First-principles data

Compound, Space group, Case, Method, Result, measured
MgZn2SeTe2, P3m1, -, revPBE+D3, bulk modulus 46 GPa, -
WNbMo2, P2/m, on the lattice of TaNbMo2, DFT (r2SCAN), computed band gap 0.00 eV, -
TiRu2In intermetallic, P4/mmm, -, optB86b-vdW, density of states within about 0.2 eV of the Fermi level 0.713 states/eV per atom; mean Fermi velocity 3.119 10⁵ m/s, -
tungsten cobalt germanide WCoGe, P3112, -, MACE-MPA-0 (machine-learned potential), shear modulus (Hill average) 25.87 GPa; Young's modulus (Hill average) 74.90 GPa; elastic constant C11 268.5 GPa; elastic constant C12 239.8 GPa; elastic constant C13 193.2 GPa; elastic constant C33 362.8 GPa, -
Zn2SSe, P3m1, -, DFT (LDA), elastic constant C33 151.9 GPa; elastic constant C44 23.10 GPa, -
Ge7SeTe6, R3, -, DFT (r2SCAN), volume 27.4 Å³ per atom, -
monoclinic WZnO4, -, -, DFT-PBE, computed band gap 2.85 eV, -
LuNbO4, P-4m2, -, PET-MAD-S 1.6 (machine-learned potential), volume 11.0 Å³ per atom, -
CdSiN2, P-6m2, -, DFT-PBEsol, density of states within about 0.2 eV of the Fermi level 0.429 states/eV per atom; mean Fermi velocity 4.220 10⁵ m/s, -
TaW2Mo intermetallic, P2/m, "+2.25% biaxial strain in (001), no Poisson relaxation", DFT-PBEsol, computed band gap 0.00 eV, -
B19 TiPd, Pmma, +3% uniaxial strain along [010], DFT-PBE, computed band gap 0.00 eV, -
Pb2ScSbO6, P4/mmm, under uniaxial strain of -1% in the [110] direction, DFT-PBEsol, computed smallest direct gap 2.123 eV, -
calcium manganese iridium phosphide CaMnIrP2, I-4m2, -, DFT-PBEsol, volume 15.1 Å³ per atom, -
K2Sb2Al2O7, P-3m1, +2.4% shear strain between [1-100] and [0001], PBE+D3, energy relative to the unstrained cell 0.328 meV/atom; shear stress 0.251 GPa, -
Cd6SSe2Te3, C2/m, -, PET-OMat-S (machine-learned potential), formation energy -0.36 eV per atom, -
La2S2Te, I4/mmm, at 2 GPa, HSE06@PBE, computed smallest direct gap 1.934 eV, -
TaMo3SeTe7, -, sheet, PBE+D3(BJ), formation energy -0.23 eV per atom, -
Li3Cd intermetallic, Fm-3m, -, DFT-PBE, density of states within about 0.2 eV of the Fermi level 0.464 states/eV per atom; mean Fermi velocity 7.659 10⁵ m/s, -
Cs6Cr2O5, Cm, -0.5% uniaxial strain along [100], DFT-PBE, volume 27.1 Å³ per atom, -
alpha-Si3N4, P31c, "biaxial ε∥ = -1%, (11-20) plane", DFT-PBEsol, electron effective mass 0.68 electron masses, "Si3N4 (amorphous): electron mass = 0.5 m_e (film, approximate value)"
indium gallium aluminum antimonide InGa4Al3Sb8, R3m, 2 GPa, DFT-PBEsol, computed smallest direct gap 0.149 eV, -
In2CS, P3m1, -, PBE+D3(BJ), bulk modulus 71 GPa, -
Ni2AuPb intermetallic, Fm-3m, -, revPBE, density of states within about 0.2 eV of the Fermi level 0.776 states/eV per atom; mean Fermi velocity 4.655 10⁵ m/s, -
magnesium gallium vanadium phosphide Mg2GaVP4, I-4, "biaxial ε∥ = -1%, (100) plane", DFT (r2SCAN), lowest optical phonon at the zone centre (negative if imaginary) 95.14 cm⁻¹, -